Calculated properties

Formula	Space group	System	Theory	Mean density of states in a window of roughly ±0.4 eV centred on EF [states/eV per atom]
Ge1 La2 Ni4 Si3	P4̄m2, tetragonal	neutral point defect V_{Ni} (site 1 of 3), 30-atom supercell	MGGAC	0.563
Ca1 La2 Pt2	P4/mbm, tetragonal	-	DFT-r2SCAN	0.773